* ordered Cd0.25Zn0.75Se0.125S0.625Te0.25 (space group Cmm2): GGA-PBE lattice constant a 8.166 Å, lattice constant b 8.191 Å, lattice constant c 11.59 Å, density 4.761 g/cm³, mean distance to the nearest neighbour 2.455 Å, shortest distance from Cd to its first shell of neighbours 2.567 Å